Computed values

* Y$_{2}$AuSb$_{4}$ (space group P$\bar{4}$m2, No. 115): r²SCAN+rVV10 reflectance (450 nm) 47 %, reflectance (550 nm) 47 %, reflectance (633 nm) 47 %, reflectance (650 nm) 48 %
* MnFeIrGa (space group F-43m): DFT (r2SCAN) mean Bader charge (Mn) 0.73 e, mean Bader charge (Fe) 0.20 e, mean Bader charge (Ir) -1.37 e, mean Bader charge (Ga) 0.44 e
* Pd$_{4}$AuBi (space group C2/m, No. 12): DFT (r2SCAN) colour CIELAB (L*) 82, colour CIELAB (a*) 1, colour CIELAB (b*) 6, colour CIELAB (C*) 6
* La3Nb2P2N4 (space group I4/mmm): DFT (r2SCAN) mean Bader charge (La) 1.81 e, mean Bader charge (Nb) 1.97 e, mean Bader charge (P) -1.38 e, mean Bader charge (N) -1.65 e
* Rb$_{2}$NpO$_{2}$Cl$_{4}$ (space group C2/m, No. 12): hybrid DFT (HSE06) calculated least direct gap 3.37 eV
* ErMn$_{2}$Si$_{2}$ (space group I4/mmm, No. 139): DFT (r2SCAN) electrons per atom (filled shells, Er 5d) 2.3, band centre from the Fermi level (filled shells, Er 5d) -2.82 eV, electrons per atom (filled shells, Mn 3d) 5.9, band centre from the Fermi level (filled shells, Mn 3d) -2.15 eV, electrons per atom (filled shells, Si 3p) 3.1, band centre from the Fermi level (filled shells, Si 3p) -3.40 eV
* CeAs$_{2}$P$_{3}$ (space group P2$_{1}$/m, No. 11): hybrid DFT (HSE06) calculated band gap 0.00 eV
* RbGd$_{2}$CuSe$_{4}$ (space group Cmcm, No. 63): r²SCAN+rVV10 hole mass (along a) 0.40 m_e, hole mass (along c) 1.4 m_e, hole mass (along b) 3.3 m_e